Computed values

BeGa2Ti3 (space group P-3m1)
functional: MACE-MPA-0 (machine-learned potential)
remark: doubtful: the cell and its end members may not have kept one structure
enthalpy of mixing ΔH_mix from the Pm-3m end members BeTi and GaTi: -1.438 meV per atom